| crystal | symmetry | case | functional | remark | surface energy γ [J/m²] | experiment |
|---|---|---|---|---|---|---|
| AlCoFe2 | F-43m | (110) facet, slab thickness = 9.9 Å | optB86b-vdW | doubtful: it includes the strain energy of another functional's geometry | 2.61 | - |
| CdCu2S2Se2Si | Fmm2 | (110) facet, slab thickness = 13.9 Å | r2SCAN | - | 0.64 | - |
| Nb2MnPd | P4/mmm | (110) surface, 6.1 Å film | r2SCAN | - | 2.18 | - |
| Au7Cu2 | P-62m | (10-10) facet, slab thickness = 6.7 Å | BEEF-vdW | doubtful: it includes the strain energy of another functional's geometry | 0.92 | - |
| Ta | Im-3m | (311) surface, 3.5 Å film | PBEsol | - | 2.96 | Ta (Im-3m): mean surface energy 2.5 J/m² (solid-vapor, at the melting point) |
| ZnMoF6 | R-3 | (11-20) surface, 7.8 Å film | r2SCAN+rVV10 | - | 0.73 | - |
| In2Pd | Fm-3m | (111) facet, slab thickness = 18.3 Å | PBEsol | - | 0.86 | - |
| Ag8Ga | I4/mmm | (110) facet, slab thickness = 12.1 Å | HSE06 | doubtful: it includes the strain energy of another functional's geometry | 0.90 | - |
| Au5Cu | P-62m | (10-10) facet, slab thickness = 17.0 Å | optB88-vdW | doubtful: it includes the strain energy of another functional's geometry | 1.21 | - |
| NZnZr2 | Cmcm | (001) facet, slab thickness = 4.4 Å | HISS | doubtful: it includes the strain energy of another functional's geometry | 1.71 | - |
| Pb3SSe2 | P2_1/m | (010) facet, slab thickness = 6.4 Å | HSE06 | - | 0.43 | - |
| AuPSr | I4_1md | (100) facet, slab thickness = 8.5 Å | r2SCAN+D3(BJ) | - | 1.16 | - |
| Nb2Si2Ti | P4/mbm | (101) facet, slab thickness = 9.2 Å | LDA | doubtful: it includes the strain energy of another functional's geometry | 2.97 | - |
| MgCd2SSe2 | Cmc21 | (100) surface, 12.6 Å film | r2SCAN | - | 0.36 | - |
| CuLa2NiO6 | R-3 | (11-20) facet, slab thickness = 10.9 Å | LDA | doubtful: it includes the strain energy of another functional's geometry | 1.36 | - |
| BaIS | C2/m | (010) facet, slab thickness = 12.7 Å | PBEsol | - | 0.28 | - |